Computed values

Compound & Space group & Theory & Result & experiment \\
\hline
NaSr2O(PO4) & I4/mcm & HSE06 & theoretical lowest direct bandgap 4.75 eV; bandgap calculated with spin–orbit coupling (SOC) 4.75 eV & - \\
strontium orthogermanate & Fddd & HSE06 & theoretical lowest direct bandgap 5.35 eV & - \\
lanthanum monoantimonide & P6_3/mmc & HSE06 & theoretical lowest direct bandgap 0.62 eV; bandgap calculated with spin–orbit coupling (SOC) 0.06 eV & LaSb (NaCl type, Fm-3m): band gap = 0 eV (a metal, no gap) \\
ordered ZnTe0.8S0.2 & R3m & HSEsol & theoretical lowest direct bandgap 1.39 eV; bandgap calculated with spin–orbit coupling (SOC) 1.09 eV; crystal density 5.51 g/cm3; energy above the convex hull of competing phases 47 meV/atom & - \\